Calculated properties

initially bare Mo(100), then modified (added N: 10.1 per nm²), recoil ejection of N from the surface, kick along the outward normal to the N atom, which has 5 N-Mo bonds to the surface and is outermost, 0.79 nm² cell at 0 K, one trajectory after a recoil of 7.976 eV by r2SCAN molecular dynamics -> rise of the N (at 5.26 fs) 0.54 Å, rise of the N (at 11.23 fs) 1.07 Å, rise of the N (at 17.38 fs) 1.50 Å, rise of the N (at 27.39 fs) 2.01 Å, rise of the N (at 43.31 fs) 2.56 Å, rise of the N (at 62.54 fs) 3.01 Å
TiN(111), with a full layer of O in the places of the next N, recoil ejection of N from the surface, PKA: N with 6 N–Ti bonds to the surface, depth from topmost atom: 2.18 Å, E_PKA = 18.31 eV, direction: outward normal, cell: 0.93 nm², temperature: 0 K, one trajectory by r2SCAN molecular dynamics -> rise of the N (at 37.29 fs) 3.55 Å, rise of the N (at 48.36 fs) 4.08 Å, rise of the N (at 57.92 fs) 4.53 Å, rise of the N (at 69.2 fs) 5.07 Å